crystal	case	method	remark	initial-state Ga 1s binding-energy shift (relative to its element's mean in the defect-free film) [eV]	initial-state Ga 1s binding-energy shift (relative to the same atom without the defect) [eV]
InGaZnO4 with an amorphous structure	Ga atom (bonded to 4 O; 3.27 Å from the defect) at interstitial H (charge +1; as a hydroxyl; nearest metals Ga at 2.5 Å, In at 2.6 Å, In at 2.8 Å, Zn at 2.8 Å and Ga at 2.8 Å)	DFT-r2SCAN	not checked against measurements; a learned potential made the glass; without the cell's charged background, about 0.2 eV higher per unit of positive charge; with the core hole its sign may differ	0.51	0.03